Calculated properties

Within HSE06 on r2SCAN geometries, a Ga atom (bonded to 4 O at 1.78 to 1.96 Å) in Ga2O3 in the amorphous phase (defect-free, quenched sample 6) (remark: such values missed their lab check; a learned potential made the glass) is found to have a gallium-71 quadrupolar coupling C_Q of 34.6 MHz.
Within r2SCAN meta-GGA, a Ga atom (bonded to 4 O; 3.35 Å from the defect) at an O vacancy (charge +2; the missing O was bonded to 1 Ga and 3 Zn; nearest metals Ga at 2.2 Å, Zn at 2.7 Å, Zn at 2.8 Å, Zn at 2.8 Å and Zn at 3.1 Å) in amorphous GaZnO_x (Ga/Zn = 1/1) (remark: such values missed their lab check; a learned potential made the glass; includes a lasting rearrangement of the glass) is found to have a gallium-71 quadrupolar coupling C_Q of 9.8 MHz and a η (EFG) of 0.74.
A Ga atom (bonded to 4 O; 3.81 Å from the defect) at an O vacancy holding one H (charge +1; as H on metal; the missing O was bonded to 3 Ga; nearest metals Ga at 1.6 Å, Ga at 1.9 Å, Ga at 2.3 Å, Ga at 3.2 Å and Ga at 3.6 Å) in amorphous GaZnO_x (Ga/Zn = 5/1) was studied in LAK on r2SCAN geometries (remark: such values missed their lab check; a learned potential made the glass; includes a lasting rearrangement of the glass), where its gallium-71 quadrupolar coupling C_Q equals -14.3 MHz.
A Ga atom (bonded to 4 O; to 5 O without the defect; 2.37 Å from the defect) at interstitial H (charge +1; as a hydroxyl; nearest metals Ga at 2.3 Å, Ga at 2.4 Å, Ga at 2.6 Å, Zn at 2.6 Å and Zn at 3.0 Å) in amorphous GaZnO_x (Ga/Zn = 2/1) was studied in HSE06 on r2SCAN geometries (remark: such values missed their lab check; a learned potential made the glass), where its gallium-71 quadrupolar coupling C_Q equals 14.2 MHz.
A Ga atom (bonded to 5 O; 2.50 Å from the defect) at interstitial H (charge +1; as a hydroxyl; nearest metals Ga at 2.4 Å, Ga at 2.5 Å, Ga at 2.5 Å, Zn at 2.6 Å and In at 3.1 Å) in amorphous In-Ga-Zn oxide (In:Ga:Zn = 1:3:2) was studied in HSE06 on r2SCAN geometries (remark: such values missed their lab check; a learned potential made the glass), where its gallium-71 quadrupolar coupling C_Q equals 26.5 MHz.
Within LAK on r2SCAN geometries, a Ga atom (bonded to 4 O; 3.61 Å from the defect) at an O vacancy (charge +2; the missing O was bonded to 1 In, 1 Ga and 1 Zn; nearest metals In at 2.2 Å, Ga at 2.3 Å, Zn at 2.4 Å, Zn at 3.2 Å and Zn at 3.3 Å) in In-Ga-Zn oxide (amorphous, 1:1:2 metal atomic ratio) (remark: such values missed their lab check; a learned potential made the glass) is found to have a gallium-71 quadrupolar coupling C_Q of -22.0 MHz.
A Ga atom (bonded to 4 O; 3.87 Å from the defect) at an O vacancy with one H 4.3 Å away (charge +1; as H on metal; the missing O was bonded to 3 Ga and 1 Zn; the metals nearest to the vacant site are Ga at 2.1 Å, Zn at 2.2 Å, Ga at 2.4 Å, Ga at 2.5 Å and Ga at 3.1 Å) in underdense amorphous InGaZnO4 of density 5.53 g/cm³ was studied in LAK on r2SCAN geometries (remark: such values missed their lab check; a learned potential made the glass; the structure isn't a minimum in HSE06), where its gallium-71 quadrupolar coupling C_Q equals 15.8 MHz.
Within HSE06 on r2SCAN geometries, a Ga atom (bonded to 5 O at 1.87 to 2.13 Å) in amorphous In-Ga-Zn oxide (In:Ga:Zn = 1:4:1) (defect-free, quenched sample 5) (remark: such values missed their lab check; a learned potential made the glass) is found to have a gallium-71 quadrupolar coupling C_Q of -13.7 MHz.
Within HSE06 on r2SCAN geometries, a Ga atom (bonded to 4 O at 1.82 to 1.86 Å) (the lower in coupling of 2 such) in In-Ga-Zn oxide (amorphous, 2:1:2 metal atomic ratio) (defect-free, quenched sample 5) (remark: such values missed their lab check; a learned potential made the glass) is found to have a gallium-71 quadrupolar coupling C_Q of -6.0 MHz.
Within r2SCAN meta-GGA, a Ga atom (bonded to 4 O; 3.81 Å from the defect) at an O vacancy (charge 0; the missing O was bonded to 2 In and 1 Ga; nearest metals Ga at 1.6 Å, In at 2.0 Å, In at 2.3 Å, In at 3.6 Å and In at 3.7 Å) in amorphous InGaO_x (In/Ga = 1/1) (remark: such values missed their lab check; a learned potential made the glass; the sign means little, as η is near 1) is found to have a gallium-71 quadrupolar coupling C_Q of -18.4 MHz and a η (EFG) of 0.90.
Within r2SCAN meta-GGA, a Ga atom (bonded to 5 O; 3.71 Å from the defect) at interstitial H (charge -1; as a hydroxyl; nearest metals Ga at 2.3 Å, Ga at 2.5 Å, Ga at 2.6 Å, Ga at 2.7 Å and Ga at 2.7 Å) in amorphous InGaO_x (In/Ga = 1/5) (remark: such values missed their lab check; a learned potential made the glass; metals trap two of the electrons, and in HSE06 such forms are almost never as stable as charge +1; includes a lasting rearrangement of the glass) is found to have a gallium-71 quadrupolar coupling C_Q of 9.3 MHz and a η (EFG) of 0.17.
A Ga atom (bonded to 4 O at 1.82 to 1.85 Å) in In-Ga-Zn oxide (amorphous, 3:2:1 metal atomic ratio) (defect-free, quenched sample 6) was studied in HSE06 on r2SCAN geometries (remark: such values missed their lab check; a learned potential made the glass), where its gallium-71 quadrupolar coupling C_Q equals 16.5 MHz.
A Ga atom (neighbours O at 1.86, 1.88, 1.89 and 2.05 Å; H at 1.70 Å; nearest metal Ga at 2.78 Å; 1.7 Å from the defect) at an O vacancy holding one H (charge +1; as H on metal; the missing O was bonded to 1 In and 3 Ga; nearest metals Ga at 1.9 Å, Ga at 1.9 Å, Ga at 2.2 Å, In at 2.3 Å and Ga at 3.4 Å) in amorphous InGaO_x (In/Ga = 1/2) was studied in HSE06 on r2SCAN geometries (remark: such values missed their lab check; a learned potential made the glass), where its gallium-71 quadrupolar coupling C_Q equals -22.3 MHz and its η (EFG) equals 0.29.
A Ga atom (bonded to 4 O; to 5 O without the defect; 3.56 Å from the defect) at an O vacancy (charge +2; the missing O was bonded to 1 Ga and 2 Zn; nearest metals Zn at 1.8 Å, Ga at 1.9 Å, Zn at 2.2 Å, Ga at 3.1 Å and Zn at 3.4 Å) in amorphous GaZnO_x (Ga/Zn = 1/2) was studied in LAK on r2SCAN geometries (remark: such values missed their lab check; a learned potential made the glass; includes a lasting rearrangement of the glass), where its gallium-71 quadrupolar coupling C_Q equals -12.9 MHz.
Within LAK on r2SCAN geometries, a Ga atom (bonded to 4 O; to 5 O without the defect; 2.59 Å from the defect) at interstitial H (charge -1; as a hydroxyl; nearest metals Zn at 2.5 Å, Zn at 2.5 Å, Ga at 2.6 Å, Ga at 2.6 Å and Ga at 2.9 Å) in In-Ga-Zn oxide (amorphous, 1:2:1 metal atomic ratio) (remark: such values missed their lab check; a learned potential made the glass; metals trap two of the electrons, and in HSE06 such forms are almost never as stable as charge +1; includes a lasting rearrangement of the glass) is found to have a gallium-71 quadrupolar coupling C_Q of 14.7 MHz.
A Ga atom (bonded to 5 O; 2.50 Å from the defect) at interstitial H (charge +1; as a hydroxyl; nearest metals In at 2.5 Å, In at 2.5 Å, Ga at 2.5 Å, Ga at 2.5 Å and In at 2.9 Å) in In-Ga-Zn oxide (amorphous, 2:1:1 metal atomic ratio) was studied in LAK on r2SCAN geometries (remark: such values missed their lab check; a learned potential made the glass), where its gallium-71 quadrupolar coupling C_Q equals -19.3 MHz.